InGaZnO₄ in the amorphous state, Zn atom (bonded to 3 O; to 4 O without the defect; 2.71 Å from the defect) at interstitial H (charge -1; as a hydroxyl; nearest metals Ga at 2.5 Å, Ga at 2.7 Å, In at 2.7 Å, Zn at 2.7 Å and Ga at 2.8 Å)
functional: r²SCAN
remark: not checked against measurements; a learned potential made the glass; it may ionize in a larger cell; metals trap two of the electrons, and in HSE06 such forms are almost never as stable as charge +1; includes a lasting rearrangement of the glass; without the cell's charged background, about 0.2 eV higher per unit of positive charge; with the core hole its sign may differ
initial-state Zn 1s binding-energy shift (relative to its element's mean in the defect-free film): 1.14 eV
initial-state Zn 1s binding-energy shift (relative to the same atom without the defect): 0.40 eV